DFT results

AgGa$_{4}$AlSe$_{8}$ (space group P$\bar{4}$2m, No. 111), in the AgIn$_{4}$AlSe$_{8}$ lattice by r²SCAN -> electron effective mass 0.16 m_e
Pb$_{2}$Sn$_{6}$Se$_{7}$S (space group Cm, No. 8), under biaxial strain of +1% in the (010) plane by rev-vdW-DF2 -> electron effective mass 0.22 m_e